First-principles data

hybrid DFT (HSE06) predicts that K6MnTe4 [P63mc] has a calculated least direct gap of 2.54 eV.
r²SCAN+rVV10 predicts that the Be2MgSe3(101) surface [Cc] has a surface energy of 0.6 J/m2.
DD-RSH-CAM with spin-orbit coupling predicts that Ca3LaC2N4F5 [Cm] has a calculated band gap of 7.1 eV.
DFT (r2SCAN) gives the FeTaGe(112) surface [Pnma] a surface energy of 1.9 J/m2.
r²SCAN+U gives cubic Mn7SrO12 a calculated band gap of 0.0 eV.
r²SCAN+rVV10 gives InAgI4 [P2/c] an energy of formation of -0.5 eV/atom.
DFT (r2SCAN) predicts that the (100) surface of MnNi6Al [Fm-3m] has a surface energy of 2.4 J/m2.
DFT (r2SCAN) predicts that the (100) surface of LiHgAsO4 [I-4] has a surface energy of 0.4 J/m2.
DFT (r2SCAN) predicts that V2Ti2AlN3 [P63/mmc] has a largest atomic moment of 0.92 μB, a magnetisation of 0.00 T, a size of the spin polarisation at Fermi level of 0.00 % and a lead of parallel spins over the best other order of -53 meV per magnetic atom.
DFT (r2SCAN) predicts that ordered In0.5Al0.5N [Pmc21] has a density of 5.52 g/cm³, an energy above competing phases of 39 meV/atom and a cohesive energy of 4.72 eV/atom.
hybrid DFT (HSE06) gives RuLiRb2H6 [P-3m1] a calculated least direct gap of 2.48 eV.
r²SCAN+rVV10 gives BiLa [Fm-3m] a volume of 36 Å³/atom.
DFT (r2SCAN) predicts that the (310) surface of Li2CaSiSe4 [I-42m] has a surface energy of 0.4 J/m2.
r²SCAN+U gives Mn7F16 [R-3] a net moment of 0.0 μB/atom.
r²SCAN+rVV10 predicts that ilmenite-type VCuO3 [R-3] has a density of 5.53 g/cm³, an energy above competing phases of -21 meV/atom and a cohesive energy of 5.49 eV/atom.
DFT (r2SCAN) gives POBr3 [Pnma] an electronic permittivity by r2SCAN of 3.03.
DFT (r2SCAN) gives Sm2RhGe2 [C2/m] a bulk modulus of 95 GPa.
DFT (r2SCAN) gives half-Heusler BiNiSc a volume of 20 Å³/atom.
hybrid DFT (HSE06) gives SnIn2Te [I-42d] a net moment of 0.0 μB/atom.
DFT (r2SCAN) gives TaMgLaCaO6 [Pc] a density of 6.48 g/cm³, an energy above competing phases of -22 meV/atom and a cohesive energy of 6.66 eV/atom.
r²SCAN+rVV10 predicts that the C4N4Te(012) surface [P212121] has a surface energy of 0.2 J/m2.
r²SCAN+rVV10 gives the (0001) surface of LiNbO2 [P63/mmc] a surface energy of 1.4 J/m2.
GW (G0W0@HSE06) gives Sr2Ge2Se5 [P21/c] a calculated band gap of 2.7 eV.
an optimally tuned hybrid (PBE-based) gives PdSeS [P212121] a tuned share of exact exchange at short range of 17.7 % and a spread of the Wannier function that it's tuned on of 1.22 Å².
DFT (r2SCAN) predicts that Ba2CoReO6 [Fm-3m] has a net moment of 0.0 μB/atom.
r²SCAN+rVV10 predicts that α-Zn2BaAs2 has a density of 6.09 g/cm³, an energy above competing phases of -121 meV/atom and a cohesive energy of 3.19 eV/atom.
DFT (r2SCAN) gives Na2K4TeO6 [P21/c] an energy of formation of -1.6 eV/atom.
hybrid DFT (HSE06) predicts that LaLiO2 [P21/c] has a bulk modulus in HSE06 of 107.5 GPa, a shear modulus in HSE06 of 53 GPa and a Young's modulus in HSE06 of 136 GPa.
DFT (r2SCAN) gives Co13Pt3 [Amm2] a shear modulus of 94 GPa and a Young's modulus of 248 GPa.
r²SCAN+U gives Ni4MgO8 [R-3m] a density of 4.76 g/cm³ and an energy above competing phases of 55 meV/atom.
DFT (r2SCAN) gives the Al2SrSb2O7(0001) surface [R-3] (remark: may be polar) a surface energy of 1.9 J/m2.
DFT (r2SCAN) gives Mn3Na2O7 [P-1] a net moment of 0.0 μB/atom.